Calculated properties

orthorhombic PbWSi2O8 (space group Pmmm, orthorhombic) (at 7.5 GPa) was studied in PET-OMAD-S (machine-learned potential), where its atomic volume equals 10 Å3/atom. rhombohedral GaAlIn2O6 (space group R3, rhombohedral) (+0.75% shear strain between [1-100] and [0001]) was studied in LDA (remark: doubtful), where its directionally averaged hole effective mass (harmonic mean) equals 1.701 m0. Within MACE-MPA-0 (machine-learned potential), cubic Ru4LaCe (space group F-43m, cubic) (at 8 GPa) is found to have an atomic volume of 18 Å3/atom. trigonal Ga3B3N5As (space group P3m1, trigonal) was studied in rev-vdW-DF2, where its theoretical band gap equals 0.0 eV. monoclinic AlGaN2 (space group Cm, monoclinic) was studied in LDA, where its directionally averaged hole effective mass (harmonic mean) equals 0.598 m0. Within PBEsol, tetragonal TaVC2 (space group I41/amd, tetragonal) (+2% uniaxial strain along [100], other dimensions held) is found to have an average nearest-neighbor distance of 2.118 Å, a min. Ta–1NN distance of 2.158 Å and a distance from tantalum to the furthest atom in its first coordination sphere of 2.202 Å. An atomically thin sheet of Bi4Te3Se3 (+1.5% biaxial strain in its plane) was studied in PBE, where its CBM effective mass equals 0.10 m0. trigonal Ti2S3Se (space group P3m1, trigonal) was studied in HSEsol, where its theoretical band gap equals 0.0 eV. tetragonal AlBiN2 (space group P4/mmm, tetragonal) was studied in PBE, where its average DOS within approximately ±0.2 eV of the Fermi level equals 0.198 states/eV per atom. cotunnite-type CaH2 (space group Pnma) (-2.4% biaxial strain in the (010) plane, other dimensions held) was studied in PBE+D3(BJ) (remark: doubtful), where its directionally averaged hole effective mass (harmonic mean) equals 2.603 m0. Within MACE-MPA-0 (machine-learned potential), monoclinic Sn4SeSTe2 (space group P2/m, monoclinic) (on the lattice of Pb4SeSTe2) is found to have a shear modulus (VRH average) of 19.02 GPa, a Hill Young's modulus E_H of 47.41 GPa, a Voigt-Reuss-Hill Poisson ratio ν_VRH of 0.246, a polycrystalline longitudinal elastic wave velocity v_l of 3.220 km/s, a polycrystalline shear wave velocity of 1.868 km/s and a θ_D^el of 194.3 K. Within HSE06, orthorhombic GeSiO4 (space group Cmmm, orthorhombic) is found to have a theoretical band gap of 5.0 eV.